## HfNbAlC in P-3m1, neutral Hf-on-Nb antisite, 32-atom cell, from the pure elements
DFT-r2SCAN results
formation energy: -0.43 eV